DFT results

| Compound | System | Method | Remark | Initial-state zinc 1s core-electron binding energy minus its mean value in the film without defects [eV] | Initial-state ΔBE(Zn 1s) vs. the same atom without the defect [eV] |
|---|---|---|---|---|---|
| low-density a-InGaZnO4 (ρ = 5.53 g/cm³) | Zn atom (bonded to 5 O; 3.93 Å from the defect) at interstitial H (charge +1; as a hydroxyl; nearest metals Zn at 2.3 Å, Ga at 2.5 Å, In at 2.6 Å, Zn at 2.8 Å and In at 2.9 Å) | r²SCAN | not checked against measurements; a learned potential made the glass; without the cell's charged background, about 0.2 eV higher per unit of positive charge; with the core hole its sign may differ | -0.48 | 0.20 |